Hf2ZrTiS8 (P2/m), nanosheet, 1-layer by r2SCAN+D3(BJ) => enthalpy of formation -1.72 eV atom⁻¹
In2GaAlO6 (R3) by LDA => enthalpy of formation -2.33 eV atom⁻¹